Simulation summary

the gas-phase reaction RhF6 + HCl → RhClF5 + HF was studied in PBE0-D3(BJ)//ωB97X-D3(BJ) (remark: the same calculation in ωB97M-V missed its lab check on transition metals' reaction enthalpies), where its reaction enthalpy ΔHr (298 K) equals -38.7 kJ mol⁻¹.
Within r2SCAN-D4//ωB97X-D3(BJ), the gas-phase ligand exchange Al(CH3)2Cl + Al(N(CH3)2)3 → Al(N(CH3)2)(CH3)Cl + Al(N(CH3)2)2(CH3) (remark: not checked against measurements) is found to have a reaction enthalpy ΔHr (298 K) of -12.8 kJ mol⁻¹.
the gas-phase reaction Ru(C2H5)Cp(CO)2 + C6H5OH → Ru(OC6H5)Cp(CO)2 + C2H6 (second reactant: a molecular model of a phenolic hydroxyl; surface modeled: an oxidised carbon mask, or a resist) was studied in PBE0-D3(BJ)//ωB97X-D3(BJ) (remark: not checked against measurements), where its reaction enthalpy ΔHr (298 K) equals -5.7 kJ mol⁻¹.
the gas-phase protolysis SiCl3OH + H2O → SiCl2(OH)2 + HCl was studied in PW6B95-D3(BJ)//ωB97X-D3(BJ), where its reaction enthalpy ΔHr (298 K) equals -20.2 kJ mol⁻¹.
the gas-phase protolysis Co(acac)2 + H2O2 → Co(acac)(OOH) + Hacac (Hacac: acetylacetone (enol), acac: acetylacetonate) was studied in PW6B95-D3(BJ)//ωB97X-D3(BJ) (remark: the same calculation in ωB97M-V missed its lab check on transition metals' reaction enthalpies), where its reaction enthalpy ΔHr (298 K) equals 100.6 kJ mol⁻¹.
Within PW6B95-D3(BJ)//ωB97X-D3(BJ), the gas-phase protolysis MoCl5 + PH3 → Mo(PH2)Cl4 + HCl (remark: the same calculation in ωB97M-V missed its lab check on transition metals' reaction enthalpies) is found to have a reaction enthalpy ΔHr (298 K) of 12.2 kJ mol⁻¹.
the formation of Al(SiHClCH3)(CH3)Cl from Al(CH3)2Cl and SiHCl via gas-phase insertion was studied in CCSD(T)//ωB97X-D3(BJ), where its reaction enthalpy ΔHr (298 K) equals -185.0 kJ mol⁻¹.
the gas-phase ligand exchange MoO2(acac)2 + SiH3N(CH3)2 → MoO2(N(CH3)2)(acac) + SiH3OC(CH3)(CHC(CH3)(O)) (acac: acetylacetonate) was studied in PW6B95-D3(BJ)//ωB97X-D3(BJ) (remark: not checked against measurements), where its reaction enthalpy ΔHr (298 K) equals 47.0 kJ mol⁻¹.
the gas-phase oxidative addition Pt(CH3)2(CO) + SiH2Cl2 → Pt(SiH2Cl)(CH3)2Cl(CO) was studied in PW6B95-D3(BJ)//ωB97X-D3(BJ) (remark: the same calculation in ωB97M-V missed its lab check on transition metals' reaction enthalpies), where its reaction enthalpy ΔHr (298 K) equals -34.0 kJ mol⁻¹.
the gas-phase metathesis of Ta(CH3)3Cl2 with SiH3N(CH3)2 to form Ta(N(CH3)2)(CH3)2Cl2 and SiH3CH3 was studied in PBE0-D3(BJ)//ωB97X-D3(BJ) (remark: not checked against measurements), where its reaction enthalpy ΔHr (298 K) equals -81.1 kJ mol⁻¹.
the formation of SiH2(CH3)(N(CH3)2) and GaH(CH3)2 from SiH3N(CH3)2 and Ga(CH3)3 by gas-phase ligand exchange was studied in ωB97M-V//ωB97X-D3(BJ) (remark: not checked against measurements), where its reaction enthalpy ΔHr (298 K) equals -15.7 kJ mol⁻¹, its ΔGr at 1 bar and 100 °C equals -13.6 kJ mol⁻¹, its ΔGr at 1 bar and 200 °C equals -13.1 kJ mol⁻¹, its ΔGr at 1 bar and 300 °C equals -12.6 kJ mol⁻¹ and its ΔGr at 1 bar and 400 °C equals -12.2 kJ mol⁻¹.
Within CCSD(T)//ωB97X-D3(BJ), the gas-phase ligand exchange Sc(CH3)2Br + Al(CH3)3 → Sc(CH3)3 + Al(CH3)2Br (remark: not checked against measurements) is found to have a reaction enthalpy ΔHr (298 K) of 69.7 kJ mol⁻¹.
Within ωB97M-V//ωB97X-D3(BJ), the gas-phase silylation NiCp(NO) + SiH4 → Ni(SiH3)(NO) + CpH (remark: not checked against measurements; spin-contaminated) is found to have a reaction enthalpy ΔHr (298 K) of 184.7 kJ mol⁻¹, a ΔGr at 1 bar and 100 °C of 159.4 kJ mol⁻¹, a ΔGr at 1 bar and 200 °C of 152.7 kJ mol⁻¹, a ΔGr at 1 bar and 300 °C of 146.0 kJ mol⁻¹ and a ΔGr at 1 bar and 400 °C of 139.3 kJ mol⁻¹.
Within ωB97M-V//ωB97X-D3(BJ), the metathesis reaction MoH3Cl2 + AlH3 → MoH4Cl + AlH2Cl in the gas phase (remark: not checked against measurements) is found to have a reaction enthalpy ΔHr (298 K) of -11.7 kJ mol⁻¹, a ΔGr at 1 bar and 100 °C of -17.1 kJ mol⁻¹, a ΔGr at 1 bar and 200 °C of -18.8 kJ mol⁻¹, a ΔGr at 1 bar and 300 °C of -20.6 kJ mol⁻¹ and a ΔGr at 1 bar and 400 °C of -22.3 kJ mol⁻¹.
the gas-phase ligand exchange SiH3N(CH3)2 + SiH(CH3)3 → SiH4 + Si(CH3)3(N(CH3)2) was studied in PW6B95-D3(BJ)//ωB97X-D3(BJ) (remark: not checked against measurements), where its reaction enthalpy ΔHr (298 K) equals -10.6 kJ mol⁻¹.
Within PBE0-D3(BJ)//ωB97X-D3(BJ), the gas-phase ligand exchange Al(CH3CH(CH3)O)(CH3)2 + SiCl(CH3)3 → Al(CH3CH(CH3)O)(CH3)Cl + Si(CH3)4 (remark: not checked against measurements) is found to have a reaction enthalpy ΔHr (298 K) of -53.5 kJ mol⁻¹.